Calculated properties

With r2SCAN+rVV10, we obtain for a surface Ta atom (bonded to 10 Ta, and to 2 F and S of the adsorbate; 0.1 Å above the adsorbate-free surface's top heavy atom) beside reacted SF6 (split into FS (on Ta) and 5 × F (on Ta)) on adsorbate-free Ta (110) facet (coverage = 0.81/nm2) (remark: other products may be lower) a shortest Ta–Ta bond of 2.83 Å, a longest Ta–Ta bond of 3.44 Å, a min. Ta-F bond length (F in adsorbate) of 2.26 Å, a d_max(Ta–F) to the adsorbate of 2.27 Å and a substrate–adsorbate bond distance d(Ta–S) of 2.66 Å.